Simulation summary

one N atom replacing one O atom in amorphous In-Zn oxide (In:Zn atomic ratio 1:1), O site, d(O–Zn) = 1.92, 1.96, 2.04 Å and d(O–In) = 2.21 Å in the defect-free cell | DD-PBE0 (remark: a learned potential made the glass; not checked against measurements, and a related check on crystals missed; a single hole may be bound too weakly; one site in one model; includes a lasting rearrangement of the glass) | effective two-electron correlation energy (U_eff) -0.57 eV
interstitial hydrogen near the interface between amorphous Al<sub>2</sub>O<sub>3</sub> and the underlying amorphous In<sub>3</sub>GaZn<sub>2</sub>O<sub>8</sub>, z = 3.2 Å into a-Al<sub>2</sub>O<sub>3</sub> (z = 0 at interface 1), nearest bonded atoms 1 O at q = +1, 2 Al and 1 Zn at q = -1 | HISS (remark: one site in one model; its depth differs with its charge; the same calculation in HSE06 missed its lab check) | effective correlation energy U_eff at charge state 0 -3.14 eV